Computed values

When Ag2IF·H2O (P2_1) is calculated with HSE, the theoretical band gap is 2.26 eV.